First-principles data

## Ti6Pt7Al16 (Fm-3m), Ni substituting for Pt (site 1 of 2), 1 in 7
r²SCAN results
substitutional energy: 1.2 eV

## A15 GeMo3, Ge-site Sb (Sb(Ge)), 1-in-8 replacement
PET-OMat-S (machine-learned potential) results
substitutional energy: 1.1 eV